Calculated properties

Q: What does HSE06 give for In-for-Si substitution near the interface of a-SiO₂ capping a-InGaZnO₄ (model 2) (0.3 Å from interface 1 in a-SiO₂, coordinated by 4 O) (remark: one site in one model)?
A: The net spin polarization N↑ − N↓ in charge state 0 is 1 Bohr magnetons, the nearest-neighbour distance of the In atom (In–O), q = 0 is 2.029 Å, the IAO charge on the indium atom (q = 0) is 1.24 e and the highest Hirshfeld atomic spin density, on O, q = 0 is 0.74 Bohr magnetons.

Task: estimate the HSE06 result for a Si vacancy near the interface of HfO2 on Si(001) (0.3 Å into the Si from interface 2, the lower (001) face of Si against HfO2, at a site bonded to 2 O + 2 Si) (remark: one site in one model).
Answer: net spin polarization N↑ − N↓ in charge state -1 1 Bohr magnetons, d_min(O–O) across the vacancy, q = -1 2.73 Å and highest Hirshfeld atomic spin density, on Si, q = -1 0.23 Bohr magnetons

Q: What does HSE06 give for a Si vacancy near the interface of Al₂O₃ on the (0001) face of 4H-SiC (5.9 Å from interface 1 toward the 4H-SiC bulk, Si face (0001) of 4H-SiC in contact with Al₂O₃, C-coordinated site, CN = 4) (remark: one site in one model; the defect moves or rebonds away from this site)?
A: The net spin polarization N↑ − N↓ in charge state +1 is 1 Bohr magnetons, the d_min(C–C) across the vacancy, q = +1 is 1.57 Å and the highest Hirshfeld atomic spin density, on C, q = +1 is 0.52 Bohr magnetons.

Q: What does HSE06 give for nitrogen vacancy near the Si₂N₂O/Si(001) interface (0.4 Å from interface 1 in a-Si₂N₂O, coordinated by 3 Si) (remark: one site in one model)?
A: The net spin polarization N↑ − N↓ in charge state 0 is 1 Bohr magnetons, the d_min(Si–Si) across the vacancy, q = 0 is 2.46 Å and the highest Hirshfeld atomic spin density, on Si, q = 0 is 0.59 Bohr magnetons.

Task: estimate the HSE06 result for an N dangling bond (backed by two Si) with Se in place of the N near the interface of nitrided SiO2 on Si0.75Ge0.25(110) strained to Si (0.2 Å deep in Si₀.₇₅Ge₀.₂₅, measured from interface 2) (remark: one site in one model).
Answer: net spin polarization N↑ − N↓ in charge state 0 0.00 Bohr magnetons, nearest-neighbour distance of the Se atom (Se–Si), q = 0 2.213 Å and IAO charge on the selenium atom (q = 0) -0.30 e

Task: estimate the HSE06 result for Ga_Al near the a-Al₂O₃/a-InGa₃Zn₂O₈ interface (1.8 Å from interface 1 in a-Al₂O₃, coordinated by 4 O) (remark: one site in one model).
Answer: net spin polarization N↑ − N↓ in charge state 0 0.00 Bohr magnetons, nearest-neighbour distance of the Ga atom (Ga–O), q = 0 1.851 Å and IAO charge on the gallium atom (q = 0) 1.19 e

Q: What does HSE06 give for an O vacancy near the interface of SiO2 on Si3N4 (model 2) (5.4 Å from interface 1 in a-SiO₂, coordinated by 2 Si) (remark: one site in one model; the carrier is trapped on other atoms nearby; its rebonding leaves an atom further out short of a bond)?
A: The net spin polarization N↑ − N↓ in charge state +1 is 1 Bohr magnetons, the d_min(Si–Si) across the vacancy, q = +1 is 4.20 Å and the highest Hirshfeld atomic spin density, on Si, q = +1 is 0.69 Bohr magnetons.

Task: estimate the rev-vdW-DF2 on r2SCAN+rVV10 geometries result for one Cl atom on free-standing monolayer 1H-MoS₂ with two S vacancies, one in each face and as close as they can be (TS geometry for crossing the membrane) (remark: bonds of the sheet break open).
Answer: total magnetization 1 Bohr magnetons, max. antiparallel local moment (PAW sphere, absolute value) 0.28 Bohr magnetons and largest on-site moment in the PAW sphere, magnitude 0.51 Bohr magnetons

Q: What does HSE06 give for a Si dangling bond (backed by two O and one Si) with added O near the interface of SiO2 on Si(001) (model 2) (0.9 angstroms inside the SiO₂ (amorphous) from interface 1) (remark: one site in one model; the passivant also bonds to other atoms)?
A: The net spin polarization N↑ − N↓ in charge state -1 is 0.00 Bohr magnetons, the nearest-neighbour distance of the O atom (O–Si), q = -1 is 1.610 Å and the IAO charge on the oxygen atom (q = -1) is -0.93 e.

Q: What does HSE06 give for Si_C near the interface of 4H-SiC(112̄0) capped with nitrided SiO₂ (in 4H-SiC, 5.3 Å from interface 2, site coordinated by 4 Si) (remark: one site in one model)?
A: The net spin polarization N↑ − N↓ in charge state +1 is 1 Bohr magnetons, the minimum bond length at the Si atom (Si–Si bond), charge state +1 is 2.164 Å, the IAO charge on the silicon atom (q = +1) is -0.12 e and the highest Hirshfeld atomic spin density, on Si, q = +1 is 0.23 Bohr magnetons.

Q: What does HSE06 give for Te on S's site beside a vacancy of S in the same plane in free-standing monolayer 2H-MoS2 (remark: such sites, shapes and spins missed their lab check)?
A: The spin magnetic moment per supercell, charge state +1 is 1 Bohr magnetons, the Te–Mo bond length to the nearest neighbor (q = +1) is 2.69 Å, the net atomic charge of Te from Bader analysis, charge state +1 is -0.12 e, the spin magnetic moment per supercell, charge state 0 is 0.0 Bohr magnetons, the Te–Mo bond length to the nearest neighbor (q = 0) is 2.68 Å and the net atomic charge of Te from Bader analysis, charge state 0 is -0.14 e.

Task: estimate the HSE06 result for a Si dangling bond (backed by three N) with added SH near the interface of Si3N4 on the polar faces of GaN (1.0 Å into the amorphous Si3N4 from interface 2, the N face, (000-1), of GaN against Si3N4) (remark: one site in one model; the passivant also bonds to other atoms; the passivant doesn't stay bonded at the defect; the defect moves or rebonds away from this site).
Answer: net spin polarization N↑ − N↓ in charge state +2 0.00 Bohr magnetons

Q: What does HSE06 give for oxygen-vacancy–nitrogen complex near the interface of an amorphous La₂O₃ film on amorphous HfO₂ (0.5 angstroms inside the HfO₂ (amorphous) from interface 1) (remark: one site in one model)?
A: The net spin polarization N↑ − N↓ in charge state +2 is 1 Bohr magnetons, the nearest-neighbour distance of the N atom (N–O), q = +2 is 1.359 Å, the IAO charge on the nitrogen atom (q = +2) is -0.31 e and the highest Hirshfeld atomic spin density, on N, q = +2 is 0.57 Bohr magnetons.

Q: What does HSE06 give for the nitrogen-vacancy–hydrogen complex near the interface of SiO₂-capped polar Al₀.₂₅Ga₀.₇₅N (Al₀.₂₅Ga₀.₇₅N side of interface 1 with SiO₂ (Al₀.₂₅Ga₀.₇₅N(0001), metal polarity), distance 1.3 Å) (remark: one site in one model; the passivant doesn't stay bonded at the defect; the defect moves or rebonds away from this site; its depth differs with its charge)?
A: The net spin polarization N↑ − N↓ in charge state +2 is 0.00 Bohr magnetons, the nearest-neighbour distance of the H atom (H–O), q = +2 is 0.976 Å and the IAO charge on the hydrogen atom (q = +2) is 0.42 e.

Q: What does HSE06 give for oxygen-vacancy–nitrogen complex near the interface of an amorphous Al₂O₃ film on amorphous InGaZnO₄ (2.0 angstroms inside the Al₂O₃ (amorphous) from interface 2) (remark: one site in one model; the passivant doesn't stay bonded at the defect; its depth differs with its charge)?
A: The net spin polarization N↑ − N↓ in charge state +4 is 1 Bohr magnetons, the nearest-neighbour distance of the N atom (N–O), q = +4 is 1.320 Å, the IAO charge on the nitrogen atom (q = +4) is 0.13 e and the highest Hirshfeld atomic spin density, on N, q = +4 is 0.63 Bohr magnetons.

Q: What does HSE06 give for substitutional carbon (C_O) with additional hydrogen near the a-HfO₂/a-InGaZnO₄ heterointerface (3.1 angstroms inside the InGaZnO₄ (amorphous) from interface 1) (remark: one site in one model; the passivant doesn't stay bonded at the defect; its depth differs with its charge)?
A: The net spin polarization N↑ − N↓ in charge state +4 is 1 Bohr magnetons and the highest Hirshfeld atomic spin density, on In, q = +4 is 0.42 Bohr magnetons.

Task: estimate the HSE06 result for oxygen-vacancy–hydrogen complex near the interface of an amorphous HfO₂ film on amorphous SiO₂ (2.0 angstroms inside the HfO₂ (amorphous) from interface 1) (remark: one site in one model).
Answer: net spin polarization N↑ − N↓ in charge state +1 0.00 Bohr magnetons, nearest-neighbour distance of the H atom (H–Hf), q = +1 2.137 Å and IAO charge on the hydrogen atom (q = +1) -0.34 e

Q: What does HSE06 give for As_Ga in free-standing monolayer GaS (remark: such sites, shapes and spins missed their lab check)?
A: The spin magnetic moment per supercell, charge state 0 is 0.0 Bohr magnetons, the As–S bond length to the nearest neighbor (q = 0) is 2.28 Å, the net atomic charge of As from Bader analysis, charge state 0 is 0.41 e, the spin magnetic moment per supercell, charge state -1 is 1 Bohr magnetons, the As–S bond length to the nearest neighbor (q = -1) is 2.28 Å and the net atomic charge of As from Bader analysis, charge state -1 is 0.11 e.

Q: What does HSE06+D3(BJ) give for V_S+H near the h-BN/1L-MoS₂ interface (distance to interface 1 = 1.5 Å, in 1L-MoS₂) (remark: one site in one model)?
A: The net spin polarization N↑ − N↓ in charge state 0 is 1 Bohr magnetons, the nearest-neighbour distance of the H atom (H–Mo), q = 0 is 1.920 Å, the IAO charge on the hydrogen atom (q = 0) is -0.21 e and the highest Hirshfeld atomic spin density, on Mo, q = 0 is 0.73 Bohr magnetons.

Q: What does HSE06 give for an N vacancy with added H and F near the interface of Al2O3 on GaN(0001) (1.5 Å into the GaN from interface 1, the Ga face, (0001), of GaN against Al2O3) (remark: one site in one model)?
A: The net spin polarization N↑ − N↓ in charge state -1 is 0.00 Bohr magnetons.

Task: estimate the HSE06 result for N on O's site near the interface of Al2O3 on Al0.25Ga0.75N(0001) (2.8 Å into the amorphous Al2O3 from interface 1, the Ga face, (0001), of Al0.25Ga0.75N against Al2O3, at a site bonded to 4 Al) (remark: one site in one model).
Answer: net spin polarization N↑ − N↓ in charge state +3 0.00 Bohr magnetons, nearest-neighbour distance of the N atom (N–O), q = +3 1.433 Å and IAO charge on the nitrogen atom (q = +3) -0.19 e

Task: estimate the HSE06 result for an O vacancy defect near the interface of an amorphous SiO₂ film with a β-Ga₂O₃(2̄01) substrate (3.0 Å from interface 1 in a-SiO₂, coordinated by 2 Si) (remark: one site in one model).
Answer: net spin polarization N↑ − N↓ in charge state 0 0.00 Bohr magnetons and d_min(Si–Si) across the vacancy, q = 0 2.39 Å

Q: What does HSE06 give for a Si vacancy with added 2 H near the interface of pseudomorphic Si0.75Ge0.25 on Si(001) (3.4 Å deep in Si₀.₇₅Ge₀.₂₅, measured from interface 1) (remark: one site in one model)?
A: The net spin polarization N↑ − N↓ in charge state 0 is 0.00 Bohr magnetons.

Task: estimate the HSE06 result for a Si dangling bond (backed by two Si and one O) with B in place of the Si near the interface of Al2O3 on Si(001) (0.6 Å into the Si from interface 1, the upper (001) face of Si against Al2O3) (remark: one site in one model).
Answer: net spin polarization N↑ − N↓ in charge state 0 0.00 Bohr magnetons, nearest-neighbour distance of the B atom (B–O), q = 0 1.355 Å and IAO charge on the boron atom (q = 0) 0.04 e

Task: estimate the HSE06 result for a near-interface interstitial H atom in the SiO₂-on-GaN(11̄00) stack (depth of 0.1 Å in amorphous SiO₂ from interface 1, 1 O neighbor(s) in charge state +1, 1 Si neighbor(s) in charge state -1) (remark: one site in one model; its depth differs with its charge).
Answer: net spin polarization N↑ − N↓ in charge state +1 0.00 Bohr magnetons, nearest-neighbour distance of the H atom (H–O), q = +1 1.007 Å and IAO charge on the hydrogen atom (q = +1) 0.41 e

Q: What does HSE06 give for Sb adatom on a freestanding GaSe monolayer (remark: such sites, shapes and spins missed their lab check)?
A: The spin magnetic moment per supercell, charge state -1 is 0.0 Bohr magnetons, the Sb–Se bond length to the nearest neighbor (q = -1) is 2.55 Å and the net atomic charge of Sb from Bader analysis, charge state -1 is -0.01 e.

Task: estimate the HSE06 result for Pb on Te's site in free-standing monolayer 2H-MoTe2 (remark: such sites, shapes and spins missed their lab check).
Answer: spin magnetic moment per supercell, charge state -1 1 Bohr magnetons, Pb–Mo bond length to the nearest neighbor (q = -1) 3.00 Å, net atomic charge of Pb from Bader analysis, charge state -1 0.22 e, spin magnetic moment per supercell, charge state -2 0.0 Bohr magnetons, Pb–Mo bond length to the nearest neighbor (q = -2) 2.95 Å and net atomic charge of Pb from Bader analysis, charge state -2 0.10 e

Q: What does HSE06 give for a Ga vacancy near the GaN(0001)/Al₂SiO₅ interface (in GaN, 4.1 Å from interface 2 (GaN (0001̄), N face, against Al₂SiO₅), 4 N neighbours) (remark: one site in one model)?
A: The net spin polarization N↑ − N↓ in charge state -2 is 1 Bohr magnetons, the d_min(N–N) across the vacancy, q = -2 is 3.40 Å and the highest Hirshfeld atomic spin density, on N, q = -2 is 0.75 Bohr magnetons.

Q: What does HSE06+D3(BJ) give for molybdenum on the silicon site near the a-SiO₂/1L-MoS₂ interface (3.1 Å from interface 2 in a-SiO₂, coordinated by 4 O) (remark: one site in one model)?
A: The net spin polarization N↑ − N↓ in charge state 0 is 2 Bohr magnetons, the nearest-neighbour distance of the Mo atom (Mo–O), q = 0 is 1.889 Å, the IAO charge on the molybdenum atom (q = 0) is 1.67 e and the highest Hirshfeld atomic spin density, on Mo, q = 0 is 1.63 Bohr magnetons.

Task: estimate the HSE06 result for interstitial H near the GeO₂/Ge(111) interface (d = 6.2 Å into Ge from interface 1, 2-fold Ge coordination for q = +1, 1-fold for q = -1) (remark: one site in one model).
Answer: net spin polarization N↑ − N↓ in charge state +1 0.00 Bohr magnetons, nearest-neighbour distance of the H atom (H–Ge), q = +1 1.670 Å and IAO charge on the hydrogen atom (q = +1) -0.10 e

Q: What does HSE06 give for substitutional tungsten (W_Zn) with additional hydrogen near the a-HfO₂/a-InGaZn₄O₇ heterointerface (0.3 angstroms inside the HfO₂ (amorphous) from interface 1) (remark: one site in one model; the passivant doesn't stay bonded at the defect)?
A: The net spin polarization N↑ − N↓ in charge state +4 is 1 Bohr magnetons and the highest Hirshfeld atomic spin density, on W, q = +4 is 0.75 Bohr magnetons.

Q: What does HSE06+D3(BJ) give for a Se vacancy with added NH near the interface of amorphous HfO2 on monolayer WSe2 (1.6 Å into the monolayer WSe2 from interface 1) (remark: one site in one model; the passivant doesn't stay bonded at the defect)?
A: The net spin polarization N↑ − N↓ in charge state +1 is 1 Bohr magnetons and the highest Hirshfeld atomic spin density, on N, q = +1 is 0.23 Bohr magnetons.